Rh7Cd (Fm-3m) by PET-OMat-S (machine-learned potential) → bulk modulus 209 GPa